Computed values

r2SCAN+rVV10 run on Si0.5Ge0.5(100) with all dimers as OH–Si–Ge–H, alternating in orientation along the row, O atom (bonded to Si and Ge of the surface) of reacted RuO4 (split into O2Ru (on Ge and Si), O (on Si) and O (on Ge and Si)), coverage 0.82 per nm² (remark: one random arrangement of the alloy; other products may be lower) finished: adsorbate–substrate bond distance d(O–Si) = 1.63 Å, adsorbate–substrate bond distance d(O–Ge) = 1.81 Å, vertical distance above the highest heavy atom of the adsorbate-free surface = -0.9 Å
r2SCAN+rVV10 run on amorphous SiO2 surface with OH at an areal density of 4.1 nm⁻², surface O atom (bonded to Si; 3.6 Å below the adsorbate-free surface's top heavy atom) beside adsorbed atomic F, coverage 0.69 per nm² (remark: one small patch, and a learned potential made the glass; the surface is metastable, as it has a lower form; a bond of the surface opens) finished: d_O-Si = 1.65 Å